Calculations on the VP(10$\bar{1}$0) [P6$_{3}$/mmc]/ScAlN$_{2}$(100) [Pmc2$_{1}$] [wurtzite (11-20)] interface with r²SCAN+rVV10 with HSE06 band edges (remark: this method failed a lab check: a barrier's change between two metals on one substrate) yield an electron barrier of 1.67 eV and a hole barrier of 2.54 eV.
Calculations on the K(110)/ZrO$_{2}$(110) (polar orthorhombic hafnia structure) interface with r²SCAN+rVV10 with HSE06 band edges yield an electron barrier of 1.02 eV.